First-principles data

When n-type carriers in orthorhombic SrZrO₃ (Pnma) is calculated with r²SCAN + SOC, the Seebeck coefficient α for a doping density of 1e+18/cm³ at 300 K is -506 uV/K, the Seebeck coefficient α for a doping density of 1e+19/cm³ at 300 K is -315 uV/K, the Seebeck coefficient α for a doping density of 1e+20/cm³ at 300 K is -162 uV/K and the Seebeck coefficient α for a doping density of 1e+21/cm³ at 300 K is -66 uV/K.
We ran r2SCAN on Sr₂Pd₂In (C2/c) and found that its ρ(300 K) is 27.0 μΩ·cm.
We ran HSE06 on MoO3 (Cmcm) and found that its ε∞ is 6.31, its index of refraction (n) is 2.51, its optical birefringence is 0.935, its reflectance in the transparent region below the gap is 0.185 and its αe is 7.49 Å³ per formula unit. As measured, MoO3 (Pnma) has an electronic permittivity of 5.7 and a refractive index of 2.3.
When marcasite-type NiSe2 (Pnnm) (at 600 K) is calculated with r2SCAN, the lattice thermal conductivity along the a axis is 4.5 W/mK, the lattice thermal conductivity κl in the b direction is 4.8 W/mK and the lattice thermal conductivity along the c axis is 5.7 W/mK.
When BaIn₂Se₄ (I422) (at 600 K) is calculated with r²SCAN+rVV10, the phonon frequency at which cumulative κ_lat reaches 50% of the total is 37 cm⁻¹ and the phonon frequency at which cumulative κ_lat reaches 90% of the total is 86 cm⁻¹.
We ran r2SCAN on NdBO₃ (Pnma) (at 300 K) and found that its phonon frequency at which cumulative κ_lat reaches 50% of the total is 68 cm⁻¹ and its phonon frequency at which cumulative κ_lat reaches 90% of the total is 237 cm⁻¹.
We ran r2SCAN on BaSr₂MgSi₂O₈ (P3̄m1) (at 300 K) and found that its median free path of the heat carriers is 4.4 nm, its median speed of heat-carrying phonons is 2.7 km/s and its median lifetime of heat-carrying phonons is 2.1 ps.
We ran r2SCAN on La₂CuP₂O (C2/m) (at 300 K) and found that its median group speed of heat-carrying modes in the direction of poorest heat conduction is 1.8 km/s and its κ-weighted median phonon lifetime for transport along the least conductive direction is 15 ps.
When n-type carriers in Cu₂HgGeTe₂S₂ (Fmm2) is calculated with HSE06 + SOC, the Seebeck coefficient α for a doping density of 1e+18/cm³ at 900 K is -176 uV/K, the Seebeck coefficient α for a doping density of 1e+19/cm³ at 900 K is -249 uV/K and the Seebeck coefficient α for a doping density of 1e+20/cm³ at 900 K is -122 uV/K.
We ran r²SCAN+U on CuCo₂(AsO₄)₂ (P1̄) (remark: without LO-TO splitting) and found that its highest phonon wavenumber at q = 0 (without LO–TO splitting) is 863 cm⁻¹.
We ran r²SCAN + SOC on Cd₂SnGeAs₄ (I4̄) (remark: The undoped crystal's own electrons and holes change the coefficient by 10 μV/K or more up to 10¹⁸ per cm³ at 300 K, up to 10¹⁹ at 600 K and up to 10²⁰ at 900 K, and the second set's often at heavier doping and lower temperature too. Those values, of which some even have their sign reversed, hang on the gap, and on giving electrons and holes the same relaxation time. r2SCAN usually makes a gap too narrow. HSE06 gives these bands a gap of 0.39 eV) and found that its number density of carriers of each sign without doping at 300 K is 1.7e+17 per cm³, its number density of carriers of each sign without doping at 600 K is 1.1e+18 per cm³ and its number density of carriers of each sign without doping at 900 K is 3.4e+18 per cm³.
We ran r2SCAN on polar orthorhombic ZrO₂ (remark: signs depend on the cell's orientation) and found that its piezoelectric constant d15 is 3.6 pC/N, its piezoelectric constant d24 is -8.6 pC/N, its piezoelectric constant d31 is 3.8 pC/N, its piezoelectric constant d32 is 3.0 pC/N and its piezoelectric constant d33 is 1.9 pC/N.